compound	system	method	remark	adsorption energy for molecular (undissociated) adsorption, negative if favourable [eV]
amorphous SiO₂ with 4.1 OH per 100 Å² of surface	MoCl5 adsorbed on a full inhibitor layer of CF3COOH (bound by CF3COOH + OH* → C2O2F3* + H2O; 3.4 per nm²), 1.45 nm² supercell	rev-vdW-DF2//r²SCAN+rVV10	not checked against measurements; one patch of a glass that a learned potential made; the slab has a lower form	-0.48